| Formula | Method | Remark | Result |
|---|---|---|---|
| hexagonal LaCu$_2$(10-10)/tetragonal BPO$_4$(100) | r²SCAN+rVV10 | this method failed a lab check: work of separation | work of separation per unit area 1.02 J m-2 |
| zirconium tin carbide MAX phase | r2SCAN | - | bulk modulus B 137 GPa |
| Sb(0001)/TiN(001) | r²SCAN+rVV10 | - | interface separation energy 0.790 J m-2; W$_{ad}$ (capped at 2γ_metal) 0.601 J m-2; equilibrium contact angle 0 deg; interface spacing 2.90 Å |
| junction between Ga$_{0.1875}$Al$_{0.8125}$As and Ga$_{0.375}$Al$_{0.625}$As, pseudomorphic on GaAs(001) | HSE06 + SOC | - | CBM of Ga0.375Al0.625As relative to Ga0.1875Al0.8125As 0.101 eV; VBM of Ga0.1875Al0.8125As relative to Ga0.375Al0.625As -0.114 eV; calculated energy gap of Ga0.1875Al0.8125As 1.97 eV; calculated energy gap of Ga0.375Al0.625As 1.95 eV |